Simulation summary

HSE06 gives an O atom (bonded to 1 H at 0.96 Å, 1 Ga at 2.17 Å, 1 Zn at 2.19 Å and 1 In at 2.28 Å; bonded to the added H; 1.0 Å into the amorphous InGaZnO4 from the interface) at an O vacancy with added H and F (charge +2; 0.1 Å into the amorphous Al2O3 from the interface) in a stack of a-Al₂O₃/a-InGaZnO₄ stack (remark: one small model of the interface; includes a wider rearrangement of the stack) a q_IAO(O) in the ground state of -0.81 e. HSE06 predicts that an O atom (bonded to 1 H at 0.98 Å, 2 Al at 1.97 to 2.08 Å and 1 Ga at 1.98 Å; bonded to the added H; 0.8 Å into the amorphous Al2O3 from the interface at the Ga face (0001) of GaN) at an O vacancy with added 2 H (charge +2; 0.9 Å into the amorphous Al2O3 from the interface at the Ga face (0001) of GaN) in a stack of Al₂O₃/GaN(0001) interface (remark: one small model of the interface; the glass has partly ordered) has a q_IAO(O) in the ground state of -0.69 e. HSE06 gives an O atom (bonded to 2 Si at 1.62 to 1.70 Å and 1 Hf at 2.42 Å; 2.5 Å from the defect's centre; 0.9 Å into the amorphous SiO2 from the SiO2/HfO2 interface nearest the channel's upper face) at an O vacancy (charge 0; 1.6 Å into the amorphous SiO2 from the SiO2/HfO2 interface nearest the channel's upper face) in a stack of HfO₂ on SiO₂/Si(001) (remark: one small model of the interface) a q_IAO(O) in the ground state of -0.88 e. HSE06 predicts that an O atom (bonded to 4 Hf at 2.11 to 2.32 Å; 2.5 Å from the defect's centre; 2.5 Å into the monoclinic HfO2 from the interface) at an O vacancy (charge 0; 3.5 Å into the monoclinic HfO2 from the interface) in a stack of monoclinic HfO2(001) on amorphous SiO2 (remark: one small model of the interface) has a q_IAO(O) in the ground state of -0.80 e. HSE06 gives an O atom (bonded to 1 N at 1.48 Å and 2 Hf at 2.35 to 2.40 Å; 1.5 Å from the defect's centre; 0.4 Å into the amorphous HfO2 from the interface at the N face (000-1) of GaN) at an N dangling bond (backed by three Ga) (charge +1; 0.9 Å into the GaN from the interface at the N face (000-1) of GaN) in a stack of HfO₂/GaN(0001) interface (remark: one small model of the interface; the defect has rebonded away from its first site) a q_IAO(O) in the ground state of -0.56 e. HSE06 predicts that an O atom (bonded to 1 O at 1.30 Å and 2 Hf at 2.39 to 2.72 Å; bonded to the added O; 3.2 Å into the amorphous HfO2 from the interface) at interstitial O (charge +1; spin moment 1 μB; 4.2 Å into the amorphous HfO2 from the interface) in a stack of a-HfO₂/a-InGaZnO₄ stack (remark: one small model of the interface; includes a wider rearrangement of the stack; atoms move off their sites) has a q_IAO(O) in the ground state of -0.18 e. HSE06 gives an O atom (bonded to 1 W at 1.81 Å and 1 Zn at 1.98 Å with an angle of 145°; bonded to the added W; 1.4 Å into the amorphous InGaZn4O7 from the interface) at W on Zn's site with added H (charge +5; 1.9 Å into the amorphous InGaZn4O7 from the interface) in a stack of a-Al₂O₃/a-InGaZn₄O₇ stack (remark: one small model of the interface; includes a wider rearrangement of the stack; an unsure alignment) a q_IAO(O) in the ground state of -0.87 e. HSE06 predicts that an O atom (bonded to 2 Si at 1.64 Å with an angle of 123°; 5.8 Å from the defect's centre; 3.8 Å into the amorphous SiO2 from the other interface) at interstitial H (charge +1; 3.1 Å into the amorphous SiO2 from the interface) in a stack of nitrided SiO2 on 4H-SiC(11-20) (remark: one small model of the interface) has a q_IAO(O) in the ground state of -0.91 e. HSE06 on HSE06+D3(BJ) geometries gives an O atom (bonded to 4 Hf at 2.09 to 2.69 Å; 2.7 Å from the defect's centre; 3.4 Å into the amorphous HfO2 from the interface) at an O dangling bond (backed by one Hf) (charge -1; 2.0 Å into the amorphous HfO2 from the interface) in a stack of monolayer WS₂ capped with amorphous HfO₂ (remark: one small model of the interface) a q_IAO(O) in the ground state of -0.80 e. HSE06 on HSE06+D3(BJ) geometries predicts that an O atom (bonded to 2 Si at 1.61 Å with an angle of 137°; 5.3 Å from the defect's centre; 6.5 Å into the amorphous SiO2 from the interface) at an O vacancy (charge 0; 1.8 Å into the amorphous SiO2 from the interface) in a stack of monolayer MoS₂ capped with amorphous SiO₂ (remark: one small model of the interface) has a q_IAO(O) in the ground state of -0.91 e. HSE06 predicts that an O atom (bonded to 2 Si at 1.61 to 1.67 Å with an angle of 168°; 4.8 Å from the defect's centre; 0.5 Å into the amorphous Si4O5N2 from the interface) at an O vacancy with added H (charge -1; 2.1 Å into the amorphous Si4O5N2 from the interface) in a stack of Si₄O₅N₂ on (001)-oriented Si (remark: one small model of the interface) has a q_IAO(O) in the ground state of -0.90 e. HSE06 gives an O atom (bonded to 4 Hf at 2.07 to 2.78 Å; 4.7 Å from the defect's centre; 4.0 Å into the amorphous HfO2 from the interface) at an O vacancy (charge +2; 0.4 Å into the amorphous HfO2 from the interface) in a stack of a-HfO₂/a-In₃GaZn₂O₈ stack (remark: one small model of the interface; includes a wider rearrangement of the stack; atoms move off their sites) a q_IAO(O) in the ground state of -0.80 e. HSE06 on HSE06+D3(BJ) geometries predicts that an O atom (bonded to 1 O at 1.46 Å and 3 Hf at 2.09 to 2.29 Å; 1.5 Å from the defect's centre; 2.4 Å into the amorphous HfO2 from the interface) at an O dangling bond (backed by three Hf) (charge +1; 1.5 Å into the amorphous HfO2 from the interface) in a stack of monolayer MoS₂ capped with amorphous HfO₂ (remark: one small model of the interface; the defect has rebonded away from its first site) has a q_IAO(O) in the ground state of -0.42 e. HSE06 gives an O atom (bonded to 1 Al at 1.77 Å, 1 Hf at 2.10 Å and 1 Zr at 2.10 Å; 4.8 Å from the defect's centre; 0.1 Å into the orthorhombic Hf0.5Zr0.5O2 from the interface) at interstitial O (charge -2; 3.4 Å into the amorphous Al2O3 from the interface) in a stack of orthorhombic Hf0.5Zr0.5O2(100) on amorphous Al2O3 (remark: one small model of the interface; the alloy is an ordered stand-in; includes a wider rearrangement of the stack; a lower structure may be missing) a q_IAO(O) in the ground state of -0.82 e. HSE06 predicts that an O atom (bonded to 2 Si at 1.61 to 1.62 Å with an angle of 156°; 4.1 Å from the defect's centre; 0.3 Å into the amorphous SiO2 from the interface) at a Si vacancy with added 3 H (charge +1; 3.3 Å into the Si from the interface) in a stack of SiO2 on Si(001) (model 3) (remark: one small model of the interface) has a q_IAO(O) in the ground state of -0.91 e. HSE06 gives an O atom (bonded to 1 Si at 1.62 Å and 1 Ga at 1.82 Å with an angle of 125°; 2.7 Å from the defect's centre; 1.0 Å into the amorphous SiO2 from the interface at the Ga face (0001) of GaN) at an O vacancy (charge 0; 0.7 Å into the amorphous SiO2 from the interface at the Ga face (0001) of GaN) in a stack of SiO₂ on polar GaN surfaces (remark: one small model of the interface) a q_IAO(O) in the ground state of -0.87 e.